First-principles data

zinc tin antimonide (101) covered by silver aluminum telluride (101), lattice match 2 | r²SCAN+rVV10 with dielectric-dependent hybrid r²SCAN band edges (remark: this method missed its lab check) | band offset VBM(AgAlTe2) − VBM(ZnSnSb2) -0.74 eV | band offset CBM(AgAlTe2) − CBM(ZnSnSb2) 1.23 eV
tellurium (10-10) covered by cesium lead fluoride (100) | r²SCAN+rVV10 with HSE06 band edges | band offset VBM(CsPbF3) − VBM(Te) 0.39 eV